Calculated properties

| compound | symmetry | case | method | remark | result |
|---|---|---|---|---|---|
| CaAuIn | Pnma | r2SCAN structure, axes b < a < c | DFT (r2SCAN) | - | ballistic conductance per area (across the (001) plane) 0.355 ×10¹⁵ S/m²; ballistic conductance per area (across the (100) plane) 0.269 ×10¹⁵ S/m²; ballistic conductance per area (across the (010) plane) 0.393 ×10¹⁵ S/m²; ballistic conductance per area (across the (110) plane) 0.367 ×10¹⁵ S/m²; ballistic conductance per area (across the (101) plane) 0.327 ×10¹⁵ S/m²; ballistic conductance per area (across the (011) plane) 0.394 ×10¹⁵ S/m² |
| Os | P6₃/mmc | - | RPBE | not checked against measurements | ballistic conductance per area (across the (0001) plane) 1.41 ×10¹⁵ S/m²; ballistic conductance per area (across the (10-10) plane) 1.11 ×10¹⁵ S/m²; ballistic conductance per area (across the (11-20) plane) 1.16 ×10¹⁵ S/m²; ballistic conductance per area (across the (10-11) plane) 1.31 ×10¹⁵ S/m²; ballistic conductance per area (mean over all planes) 1.32 ×10¹⁵ S/m² |
| orthorhombic Mo₂NiB₂ | - | r2SCAN structure, axes a < b < c | LAK | - | ballistic conductance per area (across the (001) plane) 0.430 ×10¹⁵ S/m²; ballistic conductance per area (across the (100) plane) 0.433 ×10¹⁵ S/m²; ballistic conductance per area (across the (010) plane) 0.449 ×10¹⁵ S/m²; ballistic conductance per area (across the (110) plane) 0.451 ×10¹⁵ S/m²; ballistic conductance per area (across the (101) plane) 0.431 ×10¹⁵ S/m²; ballistic conductance per area (across the (011) plane) 0.446 ×10¹⁵ S/m² |
| delafossite CoPdO2 | R-3m | r2SCAN structure | r2SCAN+SOC | - | ballistic conductance per area (across the (0001) plane) 0.0235 ×10¹⁵ S/m²; ballistic conductance per area (across the (10-10) plane) 0.387 ×10¹⁵ S/m²; ballistic conductance per area (across the (11-20) plane) 0.425 ×10¹⁵ S/m²; ballistic conductance per area (across the (10-11) plane) 0.384 ×10¹⁵ S/m² |
| HfRh3 | Pm-3m | - | LAK | not checked against measurements | ballistic conductance per area (across the (001) plane) 0.971 ×10¹⁵ S/m²; ballistic conductance per area (across the (110) plane) 0.989 ×10¹⁵ S/m²; ballistic conductance per area (across the (111) plane) 1.02 ×10¹⁵ S/m²; ballistic conductance per area (mean over all planes) 0.998 ×10¹⁵ S/m² |
| NbOsTe4 | Pmn21 | r2SCAN structure, axes a < b < c | DFT (r2SCAN) | without dispersion, so weakly bound layers or chains may lie too far apart | ballistic conductance per area (across the (001) plane) 0.0580 ×10¹⁵ S/m²; ballistic conductance per area (across the (100) plane) 0.204 ×10¹⁵ S/m²; ballistic conductance per area (across the (010) plane) 0.0890 ×10¹⁵ S/m²; ballistic conductance per area (across the (110) plane) 0.196 ×10¹⁵ S/m²; ballistic conductance per area (across the (101) plane) 0.197 ×10¹⁵ S/m²; ballistic conductance per area (across the (011) plane) 0.0819 ×10¹⁵ S/m² |
| CsC8 | P6/mmm | r2SCAN structure | DFT (r2SCAN) | - | ballistic conductance per area (across the (0001) plane) 0.0827 ×10¹⁵ S/m²; ballistic conductance per area (across the (10-10) plane) 0.412 ×10¹⁵ S/m²; ballistic conductance per area (across the (11-20) plane) 0.428 ×10¹⁵ S/m²; ballistic conductance per area (across the (10-11) plane) 0.342 ×10¹⁵ S/m² |
| SrMgPt | Pnma | r2SCAN structure, axes b < a < c | DFT (r2SCAN) | - | ballistic conductance per area (across the (111) plane) 0.352 ×10¹⁵ S/m² |
| LuIr3B2 | P6/mmm | - | r2SCAN+SOC | not checked against measurements; the lattice has imaginary phonons at 295 K in one or more functionals | ballistic conductance per area (across the (0001) plane) 0.629 ×10¹⁵ S/m²; ballistic conductance per area (across the (10-10) plane) 0.319 ×10¹⁵ S/m²; ballistic conductance per area (across the (11-20) plane) 0.319 ×10¹⁵ S/m²; ballistic conductance per area (across the (10-11) plane) 0.571 ×10¹⁵ S/m²; ballistic conductance per area (mean over all planes) 0.452 ×10¹⁵ S/m² |
| BaPd₂As₂ | I4/mmm | r2SCAN structure | LAK | - | ballistic conductance per area (across the (001) plane) 0.201 ×10¹⁵ S/m²; ballistic conductance per area (across the (100) plane) 0.442 ×10¹⁵ S/m²; ballistic conductance per area (across the (110) plane) 0.477 ×10¹⁵ S/m²; ballistic conductance per area (across the (101) plane) 0.440 ×10¹⁵ S/m²; ballistic conductance per area (across the (111) plane) 0.475 ×10¹⁵ S/m² |
| TiPdGe | Pnma | r2SCAN structure, axes b < a < c | DFT (r2SCAN) | its Fermi surface is small, so slight doping could change this greatly | ballistic conductance per area (across the (001) plane) 0.0457 ×10¹⁵ S/m²; ballistic conductance per area (across the (100) plane) 0.0412 ×10¹⁵ S/m²; ballistic conductance per area (across the (010) plane) 0.0534 ×10¹⁵ S/m²; ballistic conductance per area (across the (110) plane) 0.0517 ×10¹⁵ S/m²; ballistic conductance per area (across the (101) plane) 0.0428 ×10¹⁵ S/m²; ballistic conductance per area (across the (011) plane) 0.0519 ×10¹⁵ S/m² |
| tetragonal TiH₂ | - | r2SCAN structure | LAK | - | ballistic conductance per area (across the (001) plane) 0.505 ×10¹⁵ S/m²; ballistic conductance per area (across the (100) plane) 0.486 ×10¹⁵ S/m²; ballistic conductance per area (across the (110) plane) 0.463 ×10¹⁵ S/m²; ballistic conductance per area (across the (101) plane) 0.492 ×10¹⁵ S/m²; ballistic conductance per area (across the (111) plane) 0.483 ×10¹⁵ S/m² |
| Sc₃Rh₅B₂ | P4/mbm | r2SCAN structure | r2SCAN+SOC | - | ballistic conductance per area (across the (001) plane) 0.564 ×10¹⁵ S/m²; ballistic conductance per area (across the (100) plane) 0.274 ×10¹⁵ S/m²; ballistic conductance per area (across the (110) plane) 0.254 ×10¹⁵ S/m²; ballistic conductance per area (across the (101) plane) 0.554 ×10¹⁵ S/m²; ballistic conductance per area (across the (111) plane) 0.545 ×10¹⁵ S/m² |
| B2 AgZn | - | r2SCAN structure | DFT (r2SCAN) | - | ballistic conductance per area (across the (001) plane) 0.919 ×10¹⁵ S/m²; ballistic conductance per area (across the (110) plane) 0.898 ×10¹⁵ S/m²; ballistic conductance per area (across the (111) plane) 0.952 ×10¹⁵ S/m² |
| Cs₂In₃ | I4/mmm | r2SCAN structure | DFT-PBEsol | its Fermi surface is small, so slight doping could change this greatly; it has a gap, or nearly one, in some functional, so may be no metal | ballistic conductance per area (across the (001) plane) 0.0170 ×10¹⁵ S/m²; ballistic conductance per area (across the (100) plane) 0.0424 ×10¹⁵ S/m²; ballistic conductance per area (across the (110) plane) 0.0387 ×10¹⁵ S/m²; ballistic conductance per area (across the (101) plane) 0.0395 ×10¹⁵ S/m²; ballistic conductance per area (across the (111) plane) 0.0375 ×10¹⁵ S/m² |
| marcasite-type CoAs₂ | - | r2SCAN structure, axes c < a < b | hybrid DFT (HSE06) | - | ballistic conductance per area (across the (001) plane) 0.522 ×10¹⁵ S/m²; ballistic conductance per area (across the (100) plane) 0.192 ×10¹⁵ S/m²; ballistic conductance per area (across the (010) plane) 0.172 ×10¹⁵ S/m²; ballistic conductance per area (across the (110) plane) 0.179 ×10¹⁵ S/m²; ballistic conductance per area (across the (101) plane) 0.449 ×10¹⁵ S/m²; ballistic conductance per area (across the (011) plane) 0.461 ×10¹⁵ S/m² |
| ZrIn₂ | I4₁/amd | r2SCAN structure | DFT-PBEsol | - | ballistic conductance per area (across the (001) plane) 0.284 ×10¹⁵ S/m²; ballistic conductance per area (across the (100) plane) 0.361 ×10¹⁵ S/m²; ballistic conductance per area (across the (110) plane) 0.362 ×10¹⁵ S/m²; ballistic conductance per area (across the (101) plane) 0.358 ×10¹⁵ S/m²; ballistic conductance per area (across the (111) plane) 0.361 ×10¹⁵ S/m² |
| Cu3Au-type HfIr₃ | - | r2SCAN structure | LAK | - | ballistic conductance per area (across the (001) plane) 0.864 ×10¹⁵ S/m²; ballistic conductance per area (across the (110) plane) 0.831 ×10¹⁵ S/m²; ballistic conductance per area (across the (111) plane) 0.839 ×10¹⁵ S/m² |
| Pt₃In₇ | Im3̄m | r2SCAN structure | LAK | - | ballistic conductance per area (across the (001) plane) 0.369 ×10¹⁵ S/m²; ballistic conductance per area (across the (110) plane) 0.341 ×10¹⁵ S/m²; ballistic conductance per area (across the (111) plane) 0.346 ×10¹⁵ S/m² |
| Y2Ni2In | Cmmm | r2SCAN structure, axes c < a < b | DFT-PBEsol | - | ballistic conductance per area (across the (001) plane) 0.510 ×10¹⁵ S/m²; ballistic conductance per area (across the (100) plane) 0.588 ×10¹⁵ S/m²; ballistic conductance per area (across the (010) plane) 0.292 ×10¹⁵ S/m²; ballistic conductance per area (across the (110) plane) 0.586 ×10¹⁵ S/m²; ballistic conductance per area (across the (101) plane) 0.628 ×10¹⁵ S/m²; ballistic conductance per area (across the (011) plane) 0.510 ×10¹⁵ S/m² |
| La₂Al₂I | P6₃/mmc | r2SCAN structure | DFT (r2SCAN) | without dispersion, so weakly bound layers or chains may lie too far apart | ballistic conductance per area (across the (0001) plane) 0.0905 ×10¹⁵ S/m²; ballistic conductance per area (across the (10-10) plane) 0.297 ×10¹⁵ S/m²; ballistic conductance per area (across the (11-20) plane) 0.303 ×10¹⁵ S/m²; ballistic conductance per area (across the (10-11) plane) 0.291 ×10¹⁵ S/m² |
| ZrNiH | Cmcm | r2SCAN structure, axes a < c < b | r2SCAN+SOC | - | ballistic conductance per area (across the (001) plane) 0.759 ×10¹⁵ S/m²; ballistic conductance per area (across the (100) plane) 0.903 ×10¹⁵ S/m²; ballistic conductance per area (across the (010) plane) 0.358 ×10¹⁵ S/m²; ballistic conductance per area (across the (110) plane) 0.866 ×10¹⁵ S/m²; ballistic conductance per area (across the (101) plane) 0.846 ×10¹⁵ S/m²; ballistic conductance per area (across the (011) plane) 0.723 ×10¹⁵ S/m² |
| V₂IrB₂ | Pnnm | r2SCAN structure, axes c < a < b | hybrid DFT (HSE06) | - | ballistic conductance per area (across the (111) plane) 0.595 ×10¹⁵ S/m² |
| cubic Laves phase ZrMo₂ | - | r2SCAN structure | LAK | - | ballistic conductance per area (across the (001) plane) 0.607 ×10¹⁵ S/m²; ballistic conductance per area (across the (110) plane) 0.614 ×10¹⁵ S/m²; ballistic conductance per area (across the (111) plane) 0.600 ×10¹⁵ S/m² |
| Pd3Tl2S2 | R-3m | r2SCAN structure | DFT-PBEsol | - | ballistic conductance per area (across the (0001) plane) 0.338 ×10¹⁵ S/m²; ballistic conductance per area (across the (10-10) plane) 0.313 ×10¹⁵ S/m²; ballistic conductance per area (across the (11-20) plane) 0.316 ×10¹⁵ S/m²; ballistic conductance per area (across the (10-11) plane) 0.308 ×10¹⁵ S/m² |
| Y₃Ge₅ | Fdd2 | r2SCAN structure, axes a < c < b | DFT (r2SCAN) | - | ballistic conductance per area (across the (111) plane) 0.221 ×10¹⁵ S/m² |
| CaRh₂P₂ | I4/mmm | r2SCAN structure | DFT-PBEsol | - | ballistic conductance per area (across the (001) plane) 0.505 ×10¹⁵ S/m²; ballistic conductance per area (across the (100) plane) 0.304 ×10¹⁵ S/m²; ballistic conductance per area (across the (110) plane) 0.303 ×10¹⁵ S/m²; ballistic conductance per area (across the (101) plane) 0.333 ×10¹⁵ S/m²; ballistic conductance per area (across the (111) plane) 0.321 ×10¹⁵ S/m² |
| Ti₂PbC MAX phase | - | r2SCAN structure | LAK | - | ballistic conductance per area (across the (0001) plane) 0.278 ×10¹⁵ S/m²; ballistic conductance per area (across the (10-10) plane) 0.706 ×10¹⁵ S/m²; ballistic conductance per area (across the (11-20) plane) 0.702 ×10¹⁵ S/m²; ballistic conductance per area (across the (10-11) plane) 0.699 ×10¹⁵ S/m² |
| La₂Zn₃Ge₆ | Cmcm | r2SCAN structure, axes c < a < b | LAK | - | ballistic conductance per area (across the (001) plane) 0.171 ×10¹⁵ S/m²; ballistic conductance per area (across the (100) plane) 0.173 ×10¹⁵ S/m²; ballistic conductance per area (across the (010) plane) 0.0940 ×10¹⁵ S/m²; ballistic conductance per area (across the (110) plane) 0.171 ×10¹⁵ S/m²; ballistic conductance per area (across the (101) plane) 0.185 ×10¹⁵ S/m²; ballistic conductance per area (across the (011) plane) 0.168 ×10¹⁵ S/m² |
| NiPdAs | P-62m | r2SCAN structure | DFT-PBEsol | - | ballistic conductance per area (across the (0001) plane) 0.604 ×10¹⁵ S/m²; ballistic conductance per area (across the (10-10) plane) 0.587 ×10¹⁵ S/m²; ballistic conductance per area (across the (11-20) plane) 0.607 ×10¹⁵ S/m²; ballistic conductance per area (across the (10-11) plane) 0.593 ×10¹⁵ S/m² |
| Hf₂Ni₃Si₄ | Cmce | r2SCAN structure, axes a < c < b | DFT-PBEsol | - | ballistic conductance per area (across the (001) plane) 0.380 ×10¹⁵ S/m²; ballistic conductance per area (across the (100) plane) 0.449 ×10¹⁵ S/m²; ballistic conductance per area (across the (010) plane) 0.248 ×10¹⁵ S/m²; ballistic conductance per area (across the (110) plane) 0.437 ×10¹⁵ S/m²; ballistic conductance per area (across the (101) plane) 0.425 ×10¹⁵ S/m²; ballistic conductance per area (across the (011) plane) 0.364 ×10¹⁵ S/m² |
| La₃Ni₃Zn | Cmcm | r2SCAN structure, axes a < b < c | DFT (r2SCAN) | - | ballistic conductance per area (across the (111) plane) 0.421 ×10¹⁵ S/m² |